Calculated properties

Pd14ZnAs in Amm2 by r2SCAN meta-GGA -> quadrupole coupling size (As) 42.2 MHz, highest NQR line (As) 21.1 MHz